Calculated properties

An O atom (neighbours Ga at 1.83 Å (which has 3 O), In at 2.18 Å (5 O), In at 2.19 Å (5 O); 2.8 Å from the defect) at an O vacancy holding one H (charge 0; as H on metal; the missing O was bonded to 1 In and 2 Ga; nearest metals Ga at 1.6 Å, In at 2.1 Å, Ga at 2.4 Å, In at 3.5 Å and Zn at 3.5 Å) in amorphous InGaZnO4 of low density (5.53 g/cm³) was studied in r²SCAN (remark: not checked against measurements; a learned potential made the glass; this form is never the stable one in HSE06), where its isotropic ¹⁷O hyperfine coupling equals -82.0 MHz, its principal ¹⁷O hyperfine value (smallest in size) equals -54.0 MHz, its principal ¹⁷O hyperfine value (middle in size) equals -54.0 MHz and its principal ¹⁷O hyperfine value (largest in size) equals -139 MHz. Within LAK on r2SCAN geometries, an O atom (neighbours Ga at 1.83 Å (which has 4 O), Zn at 2.04 Å (4 O), In at 2.20 Å (6 O); 3.07 Å from the defect) at an O vacancy (charge +1; the missing O was bonded to 1 Ga and 2 Zn; nearest metals Ga at 1.8 Å, Zn at 2.0 Å, Zn at 2.3 Å, Ga at 3.2 Å and Ga at 3.5 Å) in amorphous InGaZnO_x (In/Ga/Zn molar ratio 1/4/1) (remark: not checked against measurements; a learned potential made the glass; this form is never the stable one in HSE06) is found to have an isotropic ¹⁷O hyperfine coupling of -28.4 MHz, a principal ¹⁷O hyperfine value (smallest in size) of -22.1 MHz, a principal ¹⁷O hyperfine value (middle in size) of -22.2 MHz and a principal ¹⁷O hyperfine value (largest in size) of -41.0 MHz. An O atom (neighbours Zn at 2.02 Å (which has 4 O), In at 2.21 Å (6 O), In at 2.22 Å (6 O), In at 2.22 Å (6 O); 2.7 Å from the defect) at an O vacancy holding two H (charge +1; as two H on metals; the missing O was bonded to 3 In; nearest metals In at 2.1 Å, In at 2.1 Å, In at 2.2 Å, Zn at 3.3 Å and Zn at 3.4 Å) in amorphous In-Zn oxide (In:Zn = 5:1) was studied in LAK on r2SCAN geometries (remark: a learned potential made the glass; the structure isn't a minimum in HSE06; this form is never the stable one in HSE06), where its isotropic ¹⁷O hyperfine coupling equals -29.6 MHz, its principal ¹⁷O hyperfine value (smallest in size) equals -14.8 MHz, its principal ¹⁷O hyperfine value (middle in size) equals -15.1 MHz and its principal ¹⁷O hyperfine value (largest in size) equals -58.8 MHz. Within r²SCAN, an O atom (neighbours In at 2.11 Å (which has 5 O), Zn at 2.12 Å (4 O), In at 2.17 Å (5 O), In at 2.20 Å (6 O); 2.89 Å from the defect) at an O vacancy (charge +1; the missing O was bonded to 2 In and 2 Zn; nearest metals In at 2.0 Å, Zn at 2.4 Å, In at 2.5 Å, Zn at 2.7 Å and Zn at 2.8 Å) in amorphous In-Zn-O with In:Zn = 1:3 (remark: not checked against measurements; a learned potential made the glass; it may ionize in a larger cell; this form is never the stable one in HSE06) is found to have an isotropic ¹⁷O hyperfine coupling of -64.0 MHz, a principal ¹⁷O hyperfine value (smallest in size) of -54.0 MHz, a principal ¹⁷O hyperfine value (middle in size) of -54.5 MHz and a principal ¹⁷O hyperfine value (largest in size) of -83.6 MHz. Within HSE06 on r2SCAN geometries, an O atom (neighbours Zn at 1.99 Å (which has 4 O), In at 2.12 Å (4 O), In at 2.13 Å (6 O), In at 2.45 Å (6 O); 3.62 Å from the defect) at an O vacancy holding one H (charge 0; as H on metal; the missing O was bonded to 3 In and 1 Ga; nearest metals In at 2.0 Å, Ga at 2.1 Å, In at 2.2 Å, In at 2.3 Å and Zn at 3.2 Å) in amorphous InGaZnO_x (In/Ga/Zn molar ratio 3/1/2) (remark: not checked against measurements; a learned potential made the glass; it may ionize in a larger cell; this form is never the stable one in HSE06) is found to have an isotropic ¹⁷O hyperfine coupling of -62.0 MHz, a principal ¹⁷O hyperfine value (smallest in size) of -45.3 MHz, a principal ¹⁷O hyperfine value (middle in size) of -45.6 MHz and a principal ¹⁷O hyperfine value (largest in size) of -95.1 MHz. Within HSE06 on r2SCAN geometries, an O atom (neighbours Zn at 1.99 Å (which has 4 O), Ga at 2.06 Å (5 O), In at 2.22 Å (5 O), In at 2.39 Å (4 O); 3.49 Å from the defect) at an O vacancy holding one H (charge 0; as H on metal; the missing O was bonded to 1 In, 1 Ga and 1 Zn; nearest metals Zn at 1.9 Å, In at 2.2 Å, Ga at 2.9 Å, Zn at 3.3 Å and Zn at 3.7 Å) in amorphous InGaZnO_x (In/Ga/Zn molar ratio 1/3/2) (remark: not checked against measurements; a learned potential made the glass; this form is never the stable one in HSE06) is found to have an isotropic ¹⁷O hyperfine coupling of -46.7 MHz, a principal ¹⁷O hyperfine value (smallest in size) of -35.6 MHz, a principal ¹⁷O hyperfine value (middle in size) of -35.8 MHz and a principal ¹⁷O hyperfine value (largest in size) of -68.7 MHz. An O atom (neighbours In at 2.03 Å (which has 5 O), In at 2.06 Å (4 O), Zn at 2.06 Å (5 O); 3.49 Å from the defect) at an O vacancy holding one H (charge 0; as H on metal; the missing O was bonded to 1 In and 2 Zn; nearest metals Zn at 1.8 Å, Zn at 2.2 Å, Zn at 2.8 Å, In at 3.0 Å and Zn at 3.3 Å) in amorphous InGaZnO_x (In/Ga/Zn molar ratio 1/1/2) was studied in LAK on r2SCAN geometries (remark: not checked against measurements; a learned potential made the glass; it may ionize in a larger cell; this form is never the stable one in HSE06), where its isotropic ¹⁷O hyperfine coupling equals -75.0 MHz, its principal ¹⁷O hyperfine value (smallest in size) equals -59.0 MHz, its principal ¹⁷O hyperfine value (middle in size) equals -60.0 MHz and its principal ¹⁷O hyperfine value (largest in size) equals -106 MHz. An O atom (neighbours Ga at 1.87 Å (which has 3 O), In at 2.26 Å (6 O), In at 2.27 Å (6 O), In at 2.39 Å (6 O); 2.6 Å from the defect) at an O vacancy (charge +1; the missing O was bonded to 1 In and 2 Ga; nearest metals Ga at 1.9 Å, Ga at 2.0 Å, In at 2.5 Å, In at 2.9 Å and Ga at 3.2 Å) in amorphous In-Ga-O with In:Ga = 1:1 was studied in HSE06 on r2SCAN geometries (remark: not checked against measurements; a learned potential made the glass; it may ionize in a larger cell; this form is never the stable one in HSE06), where its isotropic ¹⁷O hyperfine coupling equals -85.0 MHz, its principal ¹⁷O hyperfine value (smallest in size) equals -74.0 MHz, its principal ¹⁷O hyperfine value (middle in size) equals -74.0 MHz and its principal ¹⁷O hyperfine value (largest in size) equals -107 MHz. Within HSE06 on r2SCAN geometries, an O atom (neighbours Ga at 1.82 Å (which has 3 O), Zn at 1.94 Å (4 O), Zn at 1.96 Å (4 O); 3.13 Å from the defect) at an O vacancy holding one H (charge 0; as H on metal; the missing O was bonded to 3 In and 1 Ga; nearest metals In at 2.2 Å, Ga at 2.5 Å, In at 2.7 Å, In at 2.9 Å and Zn at 3.4 Å) in amorphous InGaZnO_x (In/Ga/Zn molar ratio 5/1/6) (remark: not checked against measurements; a learned potential made the glass; it may ionize in a larger cell; this form is never the stable one in HSE06) is found to have an isotropic ¹⁷O hyperfine coupling of -66.5 MHz, a principal ¹⁷O hyperfine value (smallest in size) of -52.8 MHz, a principal ¹⁷O hyperfine value (middle in size) of -53.5 MHz and a principal ¹⁷O hyperfine value (largest in size) of -93.3 MHz. Within HSE06 on r2SCAN geometries, an O atom (neighbours Ga at 1.82 Å (which has 3 O), Ga at 2.01 Å (5 O), In at 2.28 Å (6 O), Zn at 2.28 Å (4 O); 5.49 Å from the defect) at an O vacancy (charge +1; the missing O was bonded to 1 Ga and 3 Zn; nearest metals Zn at 2.1 Å, Zn at 2.2 Å, Zn at 2.5 Å, Ga at 2.5 Å and Ga at 3.1 Å) in amorphous InGaZnO_x (In/Ga/Zn molar ratio 1/3/6) (remark: not checked against measurements; a learned potential made the glass; this form is never the stable one in HSE06) is found to have an isotropic ¹⁷O hyperfine coupling of -19.8 MHz, a principal ¹⁷O hyperfine value (smallest in size) of -7.6 MHz, a principal ¹⁷O hyperfine value (middle in size) of -7.7 MHz and a principal ¹⁷O hyperfine value (largest in size) of -44.1 MHz. Within LAK on r2SCAN geometries, an O atom (neighbours Ga at 1.91 Å (which has 3 O), Ga at 1.92 Å (4 O), Zn at 2.05 Å (6 O), Zn at 2.06 Å (4 O); 3.07 Å from the defect) at an O vacancy holding one H (charge 0; as H on metal; the missing O was bonded to 3 In and 1 Ga; nearest metals Ga at 1.8 Å, In at 2.4 Å, In at 2.5 Å, In at 2.6 Å and Ga at 3.4 Å) in amorphous In-Ga-Zn oxide (In:Ga:Zn = 2:1:2) (remark: not checked against measurements; a learned potential made the glass; it may ionize in a larger cell; this form is never the stable one in HSE06) is found to have an isotropic ¹⁷O hyperfine coupling of -50.4 MHz, a principal ¹⁷O hyperfine value (smallest in size) of -40.9 MHz, a principal ¹⁷O hyperfine value (middle in size) of -41.2 MHz and a principal ¹⁷O hyperfine value (largest in size) of -69.0 MHz. Within LAK on r2SCAN geometries, an O atom (neighbours Ga at 1.84 Å (which has 5 O), In at 2.08 Å (6 O), In at 2.25 Å (6 O); 2.83 Å from the defect) at interstitial H (charge 0; as H on metal; nearest metals In at 2.1 Å, Ga at 2.7 Å, In at 2.8 Å, In at 3.2 Å and Ga at 3.2 Å) in amorphous In-Ga-O with In:Ga = 2:1 (remark: a learned potential made the glass; the structure isn't a minimum in HSE06; this form is never the stable one in HSE06) is found to have an isotropic ¹⁷O hyperfine coupling of -12.6 MHz, a principal ¹⁷O hyperfine value (smallest in size) of -5.9 MHz, a principal ¹⁷O hyperfine value (middle in size) of -6.2 MHz and a principal ¹⁷O hyperfine value (largest in size) of -25.9 MHz. An O atom (neighbours Ga at 1.87 Å (which has 4 O), Zn at 1.93 Å (4 O), Zn at 1.95 Å (4 O), In at 2.41 Å (5 O); 2.82 Å from the defect) at an O vacancy (charge +1; the missing O was bonded to 2 In, 1 Ga and 1 Zn; nearest metals In at 1.9 Å, Zn at 2.2 Å, In at 2.4 Å, Ga at 2.6 Å and Ga at 3.7 Å) in amorphous InGaZnO_x (In/Ga/Zn molar ratio 2/3/1) was studied in r²SCAN (remark: not checked against measurements; a learned potential made the glass; it may ionize in a larger cell; this form is never the stable one in HSE06), where its isotropic ¹⁷O hyperfine coupling equals -115 MHz, its principal ¹⁷O hyperfine value (smallest in size) equals -105 MHz, its principal ¹⁷O hyperfine value (middle in size) equals -105 MHz and its principal ¹⁷O hyperfine value (largest in size) equals -135 MHz. An O atom (neighbours Ga at 1.85 Å (which has 3 O), In at 2.16 Å (4 O), In at 2.22 Å (5 O); 3.43 Å from the defect) at an O vacancy (charge +1; the missing O was bonded to 2 Ga and 1 Zn; nearest metals Zn at 1.8 Å, Ga at 1.8 Å, Ga at 2.9 Å, Ga at 3.2 Å and Ga at 3.2 Å) in amorphous InGaZnO_x (In/Ga/Zn molar ratio 1/2/1) was studied in LAK on r2SCAN geometries (remark: not checked against measurements; a learned potential made the glass; this form is never the stable one in HSE06), where its isotropic ¹⁷O hyperfine coupling equals -35.6 MHz, its principal ¹⁷O hyperfine value (smallest in size) equals -24.5 MHz, its principal ¹⁷O hyperfine value (middle in size) equals -25.0 MHz and its principal ¹⁷O hyperfine value (largest in size) equals -57.3 MHz. Within r²SCAN, an O atom (neighbours Ga at 1.89 Å (which has 4 O), Ga at 1.95 Å (4 O), Ga at 1.99 Å (5 O); H at 1.54 Å; 1.54 Å from the defect) with the most spin in its sphere at interstitial H (charge 0; as H on metal; nearest metals Ga at 1.8 Å, Ga at 1.9 Å, Ga at 2.4 Å, Ga at 2.9 Å and Ga at 3.0 Å) in amorphous Ga2O3 (remark: a learned potential made the glass; the structure isn't a minimum in HSE06; this form is never the stable one in HSE06) is found to have an isotropic ¹⁷O hyperfine coupling of -168 MHz, a principal ¹⁷O hyperfine value (smallest in size) of -126 MHz, a principal ¹⁷O hyperfine value (middle in size) of -127 MHz and a principal ¹⁷O hyperfine value (largest in size) of -251 MHz. Within HSE06 on r2SCAN geometries, an O atom (neighbours Ga at 1.80 Å (which has 4 O), In at 2.12 Å (6 O), In at 2.16 Å (5 O); 5.28 Å from the defect) at an O vacancy holding one H (charge 0; as H on metal; the missing O was bonded to 2 In and 2 Ga; nearest metals Ga at 2.0 Å, In at 2.3 Å, Ga at 2.4 Å, In at 2.4 Å and Ga at 3.4 Å) in amorphous In-Ga-O with In:Ga = 3:1 (remark: not checked against measurements; a learned potential made the glass; it may ionize in a larger cell; this form is never the stable one in HSE06) is found to have an isotropic ¹⁷O hyperfine coupling of -57.7 MHz, a principal ¹⁷O hyperfine value (smallest in size) of -47.2 MHz, a principal ¹⁷O hyperfine value (middle in size) of -47.7 MHz and a principal ¹⁷O hyperfine value (largest in size) of -78.2 MHz. Within LAK on r2SCAN geometries, an O atom (neighbours Zn at 1.89 Å (which has 4 O), Zn at 2.03 Å (4 O), Zn at 2.10 Å (5 O), Zn at 2.10 Å (4 O); 2.77 Å from the defect) at interstitial H (charge 0; as H on metal; nearest metals Zn at 1.7 Å, Zn at 1.7 Å, Zn at 2.5 Å, Zn at 2.9 Å and Zn at 3.0 Å) in amorphous In-Zn-O with In:Zn = 1:5 (remark: a learned potential made the glass; the structure isn't a minimum in HSE06; this form is never the stable one in HSE06) is found to have an isotropic ¹⁷O hyperfine coupling of -33.0 MHz, a principal ¹⁷O hyperfine value (smallest in size) of -7.6 MHz, a principal ¹⁷O hyperfine value (middle in size) of -8.2 MHz and a principal ¹⁷O hyperfine value (largest in size) of -83.1 MHz. Within HSE06 on r2SCAN geometries, an O atom (neighbours Zn at 1.94 Å (which has 4 O), Zn at 2.00 Å (4 O), Zn at 2.16 Å (5 O), In at 2.18 Å (6 O); H at 2.21 Å; 2.21 Å from the defect) with the most spin in its sphere at interstitial H (charge 0; as H on metal; nearest metals Zn at 1.7 Å, In at 2.7 Å, In at 2.7 Å, In at 2.8 Å and In at 3.0 Å) in amorphous In-Ga-Zn oxide (In:Ga:Zn = 4:1:1) (remark: a learned potential made the glass; this form is never the stable one in HSE06) is found to have an isotropic ¹⁷O hyperfine coupling of -43.0 MHz, a principal ¹⁷O hyperfine value (smallest in size) of 3.0 MHz, a principal ¹⁷O hyperfine value (middle in size) of 3.0 MHz and a principal ¹⁷O hyperfine value (largest in size) of -136 MHz. An O atom (neighbours Zn at 1.91 Å (which has 4 O), Zn at 1.96 Å (4 O), Zn at 2.01 Å (4 O), Zn at 2.02 Å (4 O); 3.06 Å from the defect) at an O vacancy (charge +1; the missing O was bonded to 4 Zn; nearest metals Zn at 2.0 Å, Zn at 2.0 Å, Zn at 2.1 Å, Zn at 2.2 Å and Zn at 2.8 Å) in amorphous Ga-Zn-O with Ga:Zn = 1:5 was studied in r²SCAN (remark: not checked against measurements; a learned potential made the glass; it may ionize in a larger cell; this form is never the stable one in HSE06), where its isotropic ¹⁷O hyperfine coupling equals -50.3 MHz, its principal ¹⁷O hyperfine value (smallest in size) equals -44.1 MHz, its principal ¹⁷O hyperfine value (middle in size) equals -44.2 MHz and its principal ¹⁷O hyperfine value (largest in size) equals -62.5 MHz. Within HSE06 on r2SCAN geometries, an O atom (neighbours Ga at 1.89 Å (which has 4 O), Zn at 1.99 Å (4 O), Zn at 2.02 Å (4 O), In at 2.34 Å (5 O); 2.91 Å from the defect) at an O vacancy (charge +1; the missing O was bonded to 1 In, 1 Ga and 1 Zn; nearest metals In at 1.9 Å, Zn at 2.2 Å, Ga at 2.8 Å, Zn at 3.1 Å and Zn at 3.3 Å) in amorphous In-Ga-Zn oxide (In:Ga:Zn = 1:1:4) (remark: not checked against measurements; a learned potential made the glass; it may ionize in a larger cell; this form is never the stable one in HSE06) is found to have an isotropic ¹⁷O hyperfine coupling of -120 MHz, a principal ¹⁷O hyperfine value (smallest in size) of -112 MHz, a principal ¹⁷O hyperfine value (middle in size) of -113 MHz and a principal ¹⁷O hyperfine value (largest in size) of -135 MHz. Within LAK on r2SCAN geometries, an O atom (neighbours Ga at 1.84 Å (which has 4 O), Ga at 1.87 Å (3 O), Zn at 1.96 Å (3 O); 3.02 Å from the defect) at an O vacancy holding two H (charge +1; as H2; the missing O was bonded to 2 Ga and 2 Zn; nearest metals Ga at 1.9 Å, Zn at 2.4 Å, Zn at 3.0 Å, Zn at 3.0 Å and Ga at 3.1 Å) in amorphous Ga-Zn oxide (Ga:Zn = 1:1) (remark: not checked against measurements; a learned potential made the glass; this form is never the stable one in HSE06) is found to have an isotropic ¹⁷O hyperfine coupling of -153 MHz, a principal ¹⁷O hyperfine value (smallest in size) of -143 MHz, a principal ¹⁷O hyperfine value (middle in size) of -143 MHz and a principal ¹⁷O hyperfine value (largest in size) of -173 MHz. Within LAK on r2SCAN geometries, an O atom (neighbours In at 2.07 Å (which has 4 O), In at 2.13 Å (4 O), In at 2.40 Å (6 O); 2.1 Å from the defect) at an O vacancy (charge +1; the missing O was bonded to 4 In; nearest metals In at 1.9 Å, In at 2.1 Å, In at 2.3 Å, In at 2.8 Å and Zn at 3.8 Å) in amorphous InGaZnO_x (In/Ga/Zn molar ratio 3/1/1) (remark: not checked against measurements; a learned potential made the glass; the structure isn't a minimum in HSE06; this form is never the stable one in HSE06) is found to have an isotropic ¹⁷O hyperfine coupling of -54.0 MHz, a principal ¹⁷O hyperfine value (smallest in size) of -40.5 MHz, a principal ¹⁷O hyperfine value (middle in size) of -41.6 MHz and a principal ¹⁷O hyperfine value (largest in size) of -79.8 MHz. An O atom (neighbours Zn at 1.93 Å (which has 4 O), In at 2.13 Å (5 O), In at 2.22 Å (6 O), In at 2.61 Å (5 O); 2.62 Å from the defect) at an O vacancy (charge +1; the missing O was bonded to 2 In and 2 Zn; nearest metals Zn at 1.8 Å, Zn at 1.9 Å, In at 2.0 Å, In at 2.4 Å and Ga at 3.7 Å) in amorphous InGaZnO_x (In/Ga/Zn molar ratio 2/1/1) was studied in HSE06 on r2SCAN geometries (remark: not checked against measurements; a learned potential made the glass; it may ionize in a larger cell; this form is never the stable one in HSE06), where its isotropic ¹⁷O hyperfine coupling equals -100 MHz, its principal ¹⁷O hyperfine value (smallest in size) equals -87.0 MHz, its principal ¹⁷O hyperfine value (middle in size) equals -88.0 MHz and its principal ¹⁷O hyperfine value (largest in size) equals -125 MHz. Within LAK on r2SCAN geometries, an O atom (neighbours Ga at 1.88 Å (which has 4 O), Ga at 1.88 Å (4 O), Ga at 1.92 Å (3 O); 2.96 Å from the defect) at an O vacancy holding one H (charge 0; as H on metal; the missing O was bonded to 2 Ga and 1 Zn; nearest metals Ga at 1.6 Å, Ga at 1.8 Å, Zn at 2.2 Å, Ga at 2.9 Å and Ga at 3.1 Å) in amorphous Ga-Zn-O with Ga:Zn = 5:1 (remark: not checked against measurements; a learned potential made the glass; it may ionize in a larger cell; this form is never the stable one in HSE06) is found to have an isotropic ¹⁷O hyperfine coupling of -62.8 MHz, a principal ¹⁷O hyperfine value (smallest in size) of -51.5 MHz, a principal ¹⁷O hyperfine value (middle in size) of -51.7 MHz and a principal ¹⁷O hyperfine value (largest in size) of -85.3 MHz. An O atom (neighbours In at 2.15 Å (which has 4 O), In at 2.17 Å (6 O), In at 2.17 Å (5 O), In at 2.22 Å (5 O); 3.5 Å from the defect) at an O vacancy (charge +1; the missing O was bonded to 2 In and 1 Zn; nearest metals Zn at 2.0 Å, In at 2.0 Å, In at 2.0 Å, In at 3.6 Å and Zn at 3.6 Å) in amorphous In-Zn oxide (In:Zn = 2:1) was studied in LAK on r2SCAN geometries (remark: not checked against measurements; a learned potential made the glass; the structure isn't a minimum in HSE06; it may ionize in a larger cell; this form is never the stable one in HSE06), where its isotropic ¹⁷O hyperfine coupling equals -41.2 MHz, its principal ¹⁷O hyperfine value (smallest in size) equals -32.6 MHz, its principal ¹⁷O hyperfine value (middle in size) equals -32.9 MHz and its principal ¹⁷O hyperfine value (largest in size) equals -58.0 MHz. An O atom (neighbours Ga at 1.87 Å (which has 3 O), Zn at 1.94 Å (4 O), Zn at 1.98 Å (4 O), Zn at 2.21 Å (4 O); 3.04 Å from the defect) at an O vacancy (charge +1; the missing O was bonded to 2 Ga and 1 Zn; nearest metals Ga at 1.7 Å, Zn at 1.9 Å, Zn at 2.5 Å, Ga at 3.2 Å and Zn at 3.6 Å) in amorphous Ga-Zn oxide (Ga:Zn = 1:2) was studied in LAK on r2SCAN geometries (remark: not checked against measurements; a learned potential made the glass; this form is never the stable one in HSE06), where its isotropic ¹⁷O hyperfine coupling equals -42.8 MHz, its principal ¹⁷O hyperfine value (smallest in size) equals -32.6 MHz, its principal ¹⁷O hyperfine value (middle in size) equals -33.1 MHz and its principal ¹⁷O hyperfine value (largest in size) equals -62.6 MHz. Within LAK on r2SCAN geometries, an O atom (neighbours Zn at 1.96 Å (which has 4 O), Zn at 2.02 Å (4 O), Zn at 2.02 Å (5 O), In at 2.16 Å (5 O); 2.48 Å from the defect) at interstitial H (charge 0; as H on metal; nearest metals Zn at 1.7 Å, In at 2.1 Å, In at 2.5 Å, Zn at 2.9 Å and Zn at 3.0 Å) in amorphous In-Zn-O with In:Zn = 1:2 (remark: a learned potential made the glass; the structure isn't a minimum in HSE06; this form is never the stable one in HSE06) is found to have an isotropic ¹⁷O hyperfine coupling of -32.2 MHz, a principal ¹⁷O hyperfine value (smallest in size) of -9.1 MHz, a principal ¹⁷O hyperfine value (middle in size) of -9.3 MHz and a principal ¹⁷O hyperfine value (largest in size) of -78.1 MHz. Within r²SCAN, an O atom (neighbours Ga at 1.88 Å (which has 4 O), Ga at 1.88 Å (3 O), Ga at 1.97 Å (5 O); 2.94 Å from the defect) at an O vacancy (charge +1; the missing O was bonded to 1 In and 2 Ga; nearest metals Ga at 1.8 Å, Ga at 2.0 Å, In at 2.1 Å, Ga at 3.6 Å and Ga at 3.6 Å) in amorphous In-Ga-O with In:Ga = 1:5 (remark: not checked against measurements; a learned potential made the glass; this form is never the stable one in HSE06) is found to have an isotropic ¹⁷O hyperfine coupling of -40.6 MHz, a principal ¹⁷O hyperfine value (smallest in size) of -30.6 MHz, a principal ¹⁷O hyperfine value (middle in size) of -30.9 MHz and a principal ¹⁷O hyperfine value (largest in size) of -60.2 MHz. An O atom (neighbours Ga at 1.81 Å (which has 4 O), Ga at 1.86 Å (3 O), Zn at 1.98 Å (5 O); 2.92 Å from the defect) at an O vacancy (charge +1; the missing O was bonded to 2 Ga and 2 Zn; nearest metals Ga at 1.8 Å, Zn at 2.1 Å, Ga at 2.4 Å, Zn at 2.5 Å and Ga at 3.4 Å) in amorphous Ga-Zn-O with Ga:Zn = 2:1 was studied in r²SCAN (remark: not checked against measurements; a learned potential made the glass; this form is never the stable one in HSE06), where its isotropic ¹⁷O hyperfine coupling equals -51.6 MHz, its principal ¹⁷O hyperfine value (smallest in size) equals -40.9 MHz, its principal ¹⁷O hyperfine value (middle in size) equals -41.4 MHz and its principal ¹⁷O hyperfine value (largest in size) equals -72.5 MHz.